First-principles data

Task: estimate the r²SCAN+rVV10 result for lone cesium adatom on suspended monolayer 1H-MoTe2 with one oxygen dopant replacing an Te atom of the upper face (at the site where it settles coming from above, 63 atoms per repeat unit of the sheet).
Answer: highest filled level relative to the vacuum (on the atom's side) -3.69 eV and lowest empty level relative to the vacuum (on the atom's side) -3.33 eV

Task: estimate the r²SCAN molecular dynamics result for one impact of a neutral 50 eV Ar atom on AlN(0001) terminated by NH2 on 75 % and NH3 on 25 % of the top-layer Al atoms (incident along the normal, on a line that passes 0.88 Å from H 0.5 Å above the top and 0.77 Å from H 0.3 Å above the top, slab at 0 K) (remark: not checked against measurements; a longer run might end differently; one trajectory, not a mean).
Answer: number of the slab's bonds left broken (between the atoms that remain, after relaxing) 3 and number of new bonds in the slab (between the atoms that remain, after relaxing) 8

Task: estimate the binary-encounter-Bethe (BEB) theory on G0W0 levels//ωB97X-D3(BJ) result for gaseous P(iPr)Cl2 (name: dichloro(isopropyl)phosphine) (remark: not checked against measurements).
Answer: total electron-impact ionization cross section at 70 eV 19.1 Å², total electron-impact ionization cross section at 100 eV 18.3 Å², total electron-impact ionization cross section at 200 eV 14.1 Å², total electron-impact ionization cross section at 500 eV 8.06 Å² and total electron-impact ionization cross section at 1000 eV 4.83 Å²

Task: estimate the HSE06 hybrid DFT result for the N-Ca pair (NO–CaGa) in β-Ga2O3 [No. 12] (charge +3, spin 1/2, on the O site with 3 Ga at a mean 1.91 Å and the Ga site with 6 O at a mean 2.00 Å, about C1 symmetry, nucleus: Ga with 4 O at 1.77 to 2.02 Å, 2.6 Å from the atom with the most spin) (remark: the isotropic part lacks core polarization).
Answer: isotropic ⁶⁹Ga hyperfine coupling a 60.7 MHz and axial ⁶⁹Ga hyperfine coupling b (A∥ = a + 2b) 5.66 MHz

Q: What does transition-state theory on r²SCAN+rVV10 give for the reaction Si-O + H2 → Si-H + H-O of one molecule with one Si-O bond in Al2SiO5 (amorphous) (at one 1.57 Å bond chosen for a low-energy saddle point, where the Si under attack has 4 O neighbours and the leaving O has 1 Si and 1 Al, its other bond lying at 121° to this one) (remark: not checked against measurements; a learned potential made the glass; other bonds change too; the search is unsure in glasses with a metal; the attacked bond doesn't fully break; no tunnelling or back reaction)?
A: The log10 of the rate constant in s⁻¹ (once the molecule is beside the bond, 400 °C) is 0.5, the log10 of the rate per bond in s⁻¹ (in equilibrium with the gas at 1 bar, 400 °C) is -6.8, the log10 of the rate constant in s⁻¹ (once the molecule is beside the bond, 900 °C) is 5.3 and the log10 of the rate per bond in s⁻¹ (in equilibrium with the gas at 1 bar, 900 °C) is -1.3.

Task: estimate the TASK on r²SCAN geometries result for Mo-doped α-Ga2O3 (R-3c) with 6.25% of the Ga sites substituted (2.6×10²¹ cm⁻³) (neutral dopants arranged periodically, fixed undoped r2SCAN cell, without spin-orbit interaction) (remark: not checked against measurements).
Answer: magnetic moment per dopant 3 μB, magnetic moment on Mo 2.61 μB and magnetic moment on Mo's neighbors 0.01 μB

Q: What does DD-PBE0 give for nitrogen substituting for oxygen in amorphous indium zinc oxide with In:Zn = 2:1 (site: O, original bond lengths: O–Zn 1.94 and 2.03 Å, O–In 2.19 and 2.20 Å) (remark: a learned potential made the glass; not checked against measurements, and a related check on crystals missed; a single hole may be bound too weakly; one site in one model)?
A: The effective correlation energy U is -0.17 eV.

Q: What does r2SCAN meta-GGA give for S on O's site in InGaZnO4 [P2/m] (Ga and Zn ordered in rows, charge 0, Cs symmetry, atom: the defect's S, with 1 Ga and 3 In as neighbours) (remark: the structure may be metastable in r2SCAN)?
A: The single-atom (Einstein) wavenumber (stiffest axis, with all other atoms held) is 448 cm-1, the single-atom (Einstein) wavenumber (middle axis, with all other atoms held) is 300 cm-1 and the single-atom (Einstein) wavenumber (softest axis, with all other atoms held) is 292 cm-1.

Task: estimate the transition-state theory on PBEsol with r²SCAN+rVV10's prefactor result for a single Al atom adsorbed on the Cu(110) surface at a biaxial tensile strain of 3% (remark: not checked against measurements; the adatom is metastable, as it's lower once it enters or rearranges the surface).
Answer: rate per path of hopping in the second easiest direction (25 °C) 4.1e-07 s⁻¹, rate per path of hopping in the second easiest direction (100 °C) 0.0028 s⁻¹, rate per path of hopping in the second easiest direction (250 °C) 67 s⁻¹ and rate per path of hopping in the second easiest direction (400 °C) 18000 s⁻¹

Task: estimate the r²SCAN+rVV10 result for a slab model of the monoclinic Hf0.5Zr0.5O2 (001) surface (P21/c, free-standing, 6 cation layers) (Hf and Zr in alternate planes, 2×1 cell, bare, doped with 1 La for Hf and 1 F for O per 53 Å² cell, dopants in the second cation layer at the face with the lower vacuum level before doping) (remark: not checked against measurements; the k-mesh can miss a band edge).
Answer: ionisation energy (face with the higher vacuum level before doping) 7.95 eV, ionisation energy (face with the lower vacuum level before doping) 8.06 eV, electron affinity (face with the higher vacuum level before doping) 3.71 eV, electron affinity (face with the lower vacuum level before doping) 3.82 eV and computed band gap (counting any surface states) 4.24 eV

Task: estimate the r2SCAN meta-GGA result for F migration by the interstitial mechanism in rhombohedral LaAlO3 [R-3c] (path: the lowest for long-range travel within one plane, charge +1) (remark: rough, as the host's stress is far from linear; depends on the cell's size; a rival form or path lies close; not checked against measurements).
Answer: migration barrier at a hydrostatic volume change of -1.5% 2.002 eV, migration barrier at a hydrostatic volume change of +1.5% 1.931 eV and migration barrier at +2% biaxial strain in the (001) plane 1.998 eV

Task: estimate the r²SCAN ΔSCF on r²SCAN+rVV10 geometries result for a surface O atom (bonded to H and La, and to Al of the adsorbate; 0.2 Å above the adsorbate-free surface's top heavy atom) beside the adsorbed product of the step O-H* + O-AlMe2* → (O)2AlMe* + CH4 (earlier: AlMe3 monomer binds at O-H and loses Me as CH4) on hydroxylated hexagonal La2O3(0001), with 10.0 OH per nm² (coverage 0.83 per nm²) (remark: its lab check passed, but had no case like this; one of several forms of this termination; the surface is metastable, as it has a lower form; the substrate's O line converged slowly; the product may have lower forms).
Answer: initial-state part of the O 1s shift (relative to the substrate's own line) 1.59 eV